[r²SCAN] SrNi2Pd3 in P6/mmm: maximum magnetic moment on an individual atom = 0.81 μB, Js = 0.24 T, absolute DOS spin polarization at EF = 70 %, energy change from FM to the most stable non-FM ordering = 8.7 meV per magnetic atom
[r²SCAN] Eu2C6S in P-3m1: modulus of elasticity in shear = 87 GPa, elastic modulus (E) = 210 GPa
[PBE] Ti5Ge3 in P63/mcm: ρ = 5.84 g/cm3, decomposition energy (negative if stable) = -81 meV atom⁻¹, E_coh = 5.40 eV per atom, DOS at the Fermi level = 0.63 per eV per atom
[r²SCAN] Eu2CdZn in Fm-3m: net magnetization = 0.00 μB/atom
[HSE06] mercury(II) selenide in P43: computed energy gap = 2.33 eV; vs lab value: HgSe (F-43m): band gap = 0.0 eV (zero-gap material)
[r²SCAN+rVV10] KBiTe2 in R-3m: ρ = 5.75 g/cm3, E_coh = 2.85 eV per atom
[r²SCAN+rVV10] ThTe3 in P21/m: ρ = 7.15 g/cm3, decomposition energy (negative if stable) = -24 meV atom⁻¹, E_coh = 4.61 eV per atom; vs lab value: density = 7.44 g/cm³ (ZrSe3 type, monoclinic, X-ray density, X-ray diffraction)
[PBE] Sr2GeSe4 in Ama2: ρ = 4.45 g/cm3, decomposition energy (negative if stable) = -10 meV atom⁻¹, E_coh = 3.80 eV per atom; vs lab value: density = 4.66 g/cm³ (orthorhombic, calculated from lattice parameters)
[r²SCAN+rVV10] YH2BO4 in Fdd2: net magnetization = 0.00 μB/atom
[r²SCAN+U] Fe2CrSbO6 in P1: net magnetization = 0.50 μB/atom
[r²SCAN+rVV10] Se6Br2 in C2: ΔHf = -0.01 eV per atom
[a learned potential, on a structure that the potential relaxed and DFT didn't] Zr6Si2B in P-62m: equilibrium volume V0 from ML force field relaxation only (no DFT relaxation) = 18.44 A^3/atom, MLIP formation energy (MLIP-relaxed structure, no DFT relaxation) = -0.650 eV per atom, MLIP energy above competing phases (MLIP-relaxed structure, no DFT relaxation) = 68 meV atom⁻¹